| crystal | space group | theory | result |
|---|---|---|---|
| Lu2ScSn3O6 | C2/m | HISS | density of states within about 0.4 eV of the Fermi energy 0.106 states/eV per atom |
| tetragonal Pd3NiCo4Si4 | I-42m | PBEsol | density of states within about 0.4 eV of the Fermi energy 1.008 states/eV per atom; spin polarisation in the vicinity of the Fermi level -35.18 %; maximum atom-resolved spin moment 0.417 μ_B |
| monoclinic AuAgTa10 | C2/m | HSEsol | density of states within about 0.4 eV of the Fermi energy 0.742 states/eV per atom; enthalpy of mixing ΔH_mix from the Cmmm end members Ta5Au and Ta5Ag -3.455 meV atom⁻¹ |
| L12 SnPt3 | - | r2SCAN | density of states within about 0.4 eV of the Fermi energy 0.316 states/eV per atom |
| tetragonal WTa2V3C6 | P4mm | OFR2 | density of states within about 0.4 eV of the Fermi energy 0.482 states/eV per atom |
| orthorhombic MgBa | Pmma | HSE06 | density of states within about 0.4 eV of the Fermi energy 0.860 states/eV per atom |
| monoclinic PbCu2Te3 | Cm | MS2 | density of states within about 0.4 eV of the Fermi energy 0.512 states/eV per atom |
| trigonal CTi2 | P-3m1 | r2SCAN | density of states within about 0.4 eV of the Fermi energy 0.781 states/eV per atom; intraband plasma frequency ωp (isotropic average) 3.499 eV; in-plane Drude plasma frequency 3.851 eV; Drude ħω_p (c-axis component) 2.661 eV; direction-averaged ρλ 14.22 10⁻¹⁶ Ω m²; ρ0λ within the basal plane 11.70 10⁻¹⁶ Ω m² |